First-principles data

We ran PET-OMAD-S+D3(BJ) (machine-learned potential) on Ga3AlSb4 [P3m1] and found that its arithmetic mean of the Voigt and Reuss shear moduli is 26.66 GPa, its VRH Young's modulus is 68.63 GPa, its second-order elastic constant C11 is 92.12 GPa, its second-order elastic constant C12 is 40.36 GPa, its second-order elastic constant C13 is 27.90 GPa and its second-order elastic constant C33 is 106.8 GPa.
When AgNi [P4/mmm] (under uniaxial strain of +2.4% in the [001] direction) is calculated with DFT (PBEsol), the computed energy band gap is 0.00 eV.